Computed values

F on O's site in amorphous In-Ga oxide (In:Ga = 2:1), at an O site originally bonded to In at 2.12 Å, In at 2.15 Å, In at 2.24 Å, In at 2.26 Å, Fermi level at the conduction band minimum, against ½F2 and ½O2
functional: HISS
remark: a learned potential made the glass; not checked against measurements; one site in one model
formation energy in charge state +1: -0.75 eV
formation energy in charge state -1: 0.64 eV

CN/Cu(111)
functional: rev-vdW-DF2
remark: this method missed its lab check
E_f [CH4(g)/NH3(g)/H2(g) reference]: 2.72 eV

CH3C(O)NCH adsorbed on Ir(111)
functional: RPBE//rev-vdW-DF2
remark: the same calculation in rev-vdW-DF2 missed its lab check
E_f (vs. CH4(g), NH3(g), H2O(g), H2(g)): 4.82 eV

AlCp adsorbed on Al-terminated Al3Ta(110)
functional: rev-vdW-DF2
remark: this method missed its lab check
formation energy (against AlCp(g)): -1.43 eV
formation energy, ΔE_form, using solid Al, CH4 gas and H2 gas as references: 5.30 eV

O interstitial in amorphous Ga-Zn-O (Ga:Zn = 2:1), at a site where it rests at charge 0 as a peroxide ion, with O bonded to Ga at 1.86 Å, Ga at 1.92 Å, and O bonded to Ga at 2.04 Å, Zn at 2.11 Å, Fermi level at the conduction band minimum, against ½O2
functional: HISS
remark: a learned potential made the glass; not checked against measurements, and a related check on crystals missed; a single hole may be bound too weakly; one site in one model; a lower form of another sort isn't counted
formation energy in charge state -1: -0.63 eV

CH3C(C)C(CH3)O adsorbed on Ru(0001)
functional: optB88-vdW//rev-vdW-DF2
remark: the same calculation in rev-vdW-DF2 missed its lab check
E_f [CH4(g)/H2O(g)/H2(g) reference]: 3.42 eV

CCHCHCC/Mo(321)
functional: rev-vdW-DF2
remark: this method missed its lab check
formation energy with CH4(g) and H2(g) as reference states: 3.80 eV

fluorine substituting for oxygen in amorphous indium gallium zinc oxide (In:Ga:Zn = 5:1:3), O site originally coordinated by two Zn (1.91, 1.98 Å) and two In (2.29, 2.50 Å), Fermi level at the CBM, relative to ½F2 and ½O2
functional: HISS
remark: a learned potential made the glass; not checked against measurements; one site in one model; includes a lasting rearrangement of the glass
formation energy in charge state +1: -1.72 eV